DFT results

## α-AlF₃(112̄0) surface, reaction Al(NMe2)* + 2 F* → Al vacancy + AlF2(NMe2)(g) at a top Al atom (originally bonded to 5 F), 1.39 nm² cell
RPBE//r²SCAN+rVV10 results
remark: not checked against measurements
desorption energy of the etching product: 1.98 eV

## chlorinated monoclinic HfO2(-111), with 9.2 Cl per nm², reaction Hf(acac)* + 3 Cl* → Hf vacancy + HfCl3(acac)(g) at a top Hf atom (originally bonded to 4 O and 3 Cl), 1.31 nm² cell
r²SCAN+rVV10 results
remark: not checked against measurements; includes the strain of a crowded layer; may include a rearrangement of the surface
desorption energy of the etching product: 2.16 eV

## β-ZrF4(100), reaction Zr(C2H5)3* + F* → Zr vacancy + ZrF(C2H5)3(g) at a top Zr atom (originally bonded to 6 F), 1.54 nm² cell
rev-vdW-DF2//r²SCAN+rVV10 results
remark: not checked against measurements
desorption energy of the etching product: 1.81 eV

## fluorinated α-phase Al₂O₃(0001) with 10.2 F per square nanometre, reaction Al(acac)2* + F* → Al vacancy + AlF(acac)2(g) at a top Al atom (originally bonded to 3 F and 3 O), in a rebuilt form of the surface, 1.37 nm² cell
r²SCAN+rVV10 results
remark: not checked against measurements; crowded by its periodic images; the starting site has a lower form; the surface has many rebuilt forms, and lower ones may exist
desorption energy of the etching product: 5.83 eV

## fluorinated β-Ga₂O₃(010) with 11.6×10¹⁴ F/cm², reaction GaH2* + F* → Ga vacancy + GaH2F(g) at a top Ga atom (originally bonded to 3 F and 2 O), 1.37 nm² cell
HSE06-D3(BJ)//r²SCAN+rVV10 results
remark: not checked against measurements; a state may be metastable; the surface is metastable, as it has a lower form
desorption energy of the etching product: 3.29 eV

## fluorinated (101̄0) facet of wurtzite-phase ZnO carrying 11.9 F per square nanometre, reaction ZnCl2* → Zn vacancy + ZnCl2(g) at a top Zn atom (originally bonded to 4 F and 1 O), 1.34 nm² cell
r²SCAN+rVV10 results
remark: not checked against measurements; a state may be metastable; the surface is metastable, as it has a lower form
desorption energy of the etching product: 2.46 eV

## NiCl₂ (101̄4) with one NiCl₂ unit added, reaction Ni(PMe3)* + 2 Cl* → NiCl2(PMe3)(g) at the added Ni atom (originally bonded to 4 Cl), 1.44 nm² cell
ωB97M-V//r²SCAN+rVV10 results
remark: not checked against measurements; a structure isn't fully relaxed; another spin state is close in energy
desorption energy of the etching product: 2.29 eV